Simulation summary

Calculations on LiZrNiGa [F-43m, cubic] (300 K) with r2SCAN yield a median free path (heat carriers) of 37 nm, a median speed (heat carriers) of 2.6 km/s and a median lifetime (heat carriers) of 17 ps.
Calculations on MgRhF6 [P312, trigonal] with r²SCAN and HSE06 yield a largest longitudinal e of 0.14 C/m², a largest longitudinal d of 3.1 pC/N, a largest shear d of 8.3 pC/N, a size of hydrostatic d of 0.0 pC/N, a largest longitudinal g of 61.5 mV m/N and a largest thickness coupling k2 of 0.4 %.
With r²SCAN+rVV10 and r²SCAN, we obtain for ZnBeTe2 [Pna2_1, orthorhombic] a strongest infrared line of 442 cm-1, a strongest infrared line's intensity of 165 km/mol, a total infrared intensity of 978 km/mol and a highest polar longitudinal frequency of 474 cm-1.
Calculations on Mg4B6O12S [I-43m] with r2SCAN yield a largest shear thickness coupling k2 of 2.6 %, a largest clamped film e31f of 0.44 C/m² and a largest harvesting figure of 2.8 GPa.
With r²SCAN+U, we obtain for Cs2VF4 [I4/mmm, tetragonal] (300 K) a lattice thermal conductivity within one 100 nm grain (a) of 2.1 W/(m K), a lattice thermal conductivity within one 100 nm grain (b) of 2.1 W/(m K) and a lattice thermal conductivity within one 100 nm grain (c) of 0.71 W/(m K).
Calculations on electrons in the conduction band of Sr4Al6MoO16 [I-4m2, tetragonal] with HSE06+SOC (remark: The electrons are so heavy that they may hop rather than move in bands, which the calculation assumes) yield a highest power factor over relaxation time (300 K) of 5.0 ×10¹⁰ W/(m K² s), a highest power factor over relaxation time (600 K) of 4.3 ×10¹⁰ W/(m K² s) and a highest power factor over relaxation time (900 K) of 3.7 ×10¹⁰ W/(m K² s).
With r²SCAN and r²SCAN+rVV10, we obtain for SrAgBiSe3 [P21/m] a static dielectric constant of 32.1.
Calculations on Ag2HfS3 [Cmce, orthorhombic] with HSE06 yield an electronic permittivity of 7.97, a refractive index of 2.82, a birefringence of 0.164, a reflectance below the gap of 0.227 and an electronic polarisability of 20.4 Å³ per formula unit.
Calculations on Ag3SnP7 [P2_1/m, monoclinic] with r2SCAN yield a rms displacement along one axis at 0 K (Ag) of 0.044 Å, a rms displacement along one axis at 0 K (Sn) of 0.038 Å and a rms displacement along one axis at 0 K (P) of 0.048 Å.
Calculations on electrons in the conduction band of Li2(BF4)F [I4_1/amd, tetragonal] with r²SCAN+SOC yield a Seebeck coefficient at 900 K (doping 1e+18 per cm³) of -592 μV/K, a Seebeck coefficient at 900 K (doping 1e+19 per cm³) of -395 μV/K, a Seebeck coefficient at 900 K (doping 1e+20 per cm³) of -205 μV/K and a Seebeck coefficient at 900 K (doping 1e+21 per cm³) of -66 μV/K.
With r2SCAN, we obtain for Sr3VN3 [Cmcm, orthorhombic] (600 K) a lattice thermal conductivity of 2.1 W/(m K), an isotopically pure lattice thermal conductivity of 2.1 W/(m K), a lattice thermal conductivity in 100 nm grains of 1.5 W/(m K), a lattice thermal diffusivity of 1.0 mm²/s, an isochoric heat capacity of 2.11 MJ/(m³ K) and a heat capacity weighted anharmonic linewidth percent of frequency of 6.3.
With HSE06+SOC, we obtain for holes in OsSbTe [P21/c] a Seebeck coefficient at 900 K (doping 1e+18 per cm³) of 745 μV/K, a Seebeck coefficient at 900 K (doping 1e+19 per cm³) of 557 μV/K, a Seebeck coefficient at 900 K (doping 1e+20 per cm³) of 361 μV/K and a Seebeck coefficient at 900 K (doping 1e+21 per cm³) of 172 μV/K.
With r²SCAN+U, we obtain for Ag2VF6 [P4_2/mnm, tetragonal] (remark: has imaginary modes; without LO-TO splitting) a highest zone-center phonon frequency of 613 cm-1.
With r²SCAN+U, we obtain for Cs2CrF6 [Fm-3m, cubic] an isochoric specific heat at 298 K of 0.448 J/(g K).
With r2SCAN, we obtain for CoRu7 [P-6m2] a vibrational free energy (50 K) of 36 meV/atom, a vibrational free energy (100 K) of 34 meV/atom, a vibrational free energy (200 K) of 20 meV/atom, a vibrational free energy (298 K) of -4 meV/atom, a vibrational free energy (600 K) of -121 meV/atom and a vibrational free energy (1000 K) of -336 meV/atom.
Calculations on HgCd2Te3 [Cc] with r²SCAN+rVV10 yield an energy above hull of 4 meV/atom, a cohesive energy of 2.21 eV/atom, a density of 6.46 g/cm³ and a formation energy with spin-orbit coupling of -0.395 eV/atom.
Calculations on ZnSnF4 [P-1, triclinic] with r2SCAN yield a highest polar longitudinal frequency of 503 cm-1.
Calculations on BaSrMgSe3 [Pnma] (at 300 K) with r²SCAN+rVV10 yield a lattice thermal conductivity of 1.7 W/(m K), an isotopically pure lattice thermal conductivity of 1.7 W/(m K), a lattice thermal conductivity in 100 nm grains of 1.4 W/(m K), a lattice thermal diffusivity of 1.2 mm²/s, an isochoric heat capacity of 1.36 MJ/(m³ K) and a heat capacity weighted anharmonic linewidth percent of frequency of 1.4.
Calculations on AgGaSiSe4 [I-4, tetragonal] with r2SCAN yield a powder d of 29.7 pm/V, a largest d with pump and harmonic polarised alike of 40.5 pm/V and a Miller ratio of 0.140 pm/V.
With r2SCAN, we obtain for SrCa4S5 [C2/m, monoclinic] (600 K) a frequency below which heat is carried in 100 nm grains (50%) of 100 cm-1 and a frequency below which heat is carried in 100 nm grains (90%) of 198 cm-1.
Calculations on CaMn(SeO4)2 [I-4m2, tetragonal] with r²SCAN+U yield an energy above hull of 65 meV/atom and a density of 4.05 g/cm³.
Calculations on hole carriers in CaSeO4·2H2O [C2/c, monoclinic] with HSE06+SOC (remark: The holes are so heavy that they may hop rather than move in bands, which the calculation assumes) yield a Seebeck coefficient at 900 K (doping 1e+18 per cm³) of 914 μV/K, a Seebeck coefficient at 900 K (doping 1e+19 per cm³) of 716 μV/K, a Seebeck coefficient at 900 K (doping 1e+20 per cm³) of 518 μV/K and a Seebeck coefficient at 900 K (doping 1e+21 per cm³) of 320 μV/K.
Calculations on hole carriers in Sc2Te3 [P-31c, trigonal] with r²SCAN+SOC (remark: The undoped crystal's own electrons and holes change the coefficient by 10 μV/K or more up to 10¹⁸ per cm³ at 300 K, up to 10¹⁹ at 600 K and up to 10²⁰ at 900 K, and the second set's often at heavier doping and lower temperature too. Those values hang on the gap, and on giving electrons and holes the same relaxation time. r2SCAN usually makes a gap too narrow. HSE06 gives these bands a gap of 0.54 eV) yield a highest power factor over relaxation time (300 K) of 3.3 ×10¹⁰ W/(m K² s), a highest power factor over relaxation time (600 K) of 9.3 ×10¹⁰ W/(m K² s) and a highest power factor over relaxation time (900 K) of 16 ×10¹⁰ W/(m K² s).
With r²SCAN+U, we obtain for ZnMn2GeO6 [R3, rhombohedral] a mean on site force constant (Zn) of 134 N/m, a mean on site force constant (Mn) of 310 N/m, a mean on site force constant (Ge) of 397 N/m and a mean on site force constant (O) of 220 N/m.
With r²SCAN+rVV10 and r²SCAN, we obtain for NbOI3 [C2, monoclinic] an elastic constant (C11) of 24.4 GPa, an elastic constant (C12) of 4.8 GPa, an elastic constant (C13) of 5.7 GPa, an elastic constant (C22) of 69.6 GPa, an elastic constant (C23) of 9.9 GPa and an elastic constant (C33) of 37.4 GPa.
Calculations on BaH2TeO2F4 [Pmn2_1, orthorhombic] with r2SCAN yield a rms displacement along one axis at 0 K (Ba) of 0.041 Å, a rms displacement along one axis at 0 K (H) of 0.139 Å, a rms displacement along one axis at 0 K (Te) of 0.038 Å, a rms displacement along one axis at 0 K (O) of 0.064 Å and a rms displacement along one axis at 0 K (F) of 0.073 Å.
With HSE06+SOC, we obtain for rock-salt CdS [Fm-3m] a undoped Seebeck coefficient with scattering by density of states (900 K) of -659 μV/K.
Calculations on beta-GaO(OH) (300 K) with r2SCAN yield a cubic forces at classical thermal displacements percent of harmonic of 16, a four phonon percent of heat carrying phonons scattering of 5 and a tunnelling percent of conductivity of 2.
Calculations on Lu2V2O7 [P1, triclinic] with r²SCAN+U and HSE06 yield a strongest infrared line of 607 cm-1, a strongest infrared line's intensity of 2021 km/mol, a total infrared intensity of 16446 km/mol and a highest polar longitudinal frequency of 886 cm-1.
With r2SCAN, we obtain for Be2SeS [P-4m2, tetragonal] (600 K) a frequency below which heat is carried in 100 nm grains (50%) of 135 cm-1 and a frequency below which heat is carried in 100 nm grains (90%) of 244 cm-1.
Calculations on NiBr2 [R-3m] with r²SCAN+U+rVV10 yield a rms displacement along one axis at 298 K (Ni) of 0.107 Å and a rms displacement along one axis at 298 K (Br) of 0.108 Å.
With r2SCAN, we obtain for CaTi3O7 [Pnma, orthorhombic] (remark: without LO-TO splitting) a highest zone-center phonon frequency of 1033 cm-1.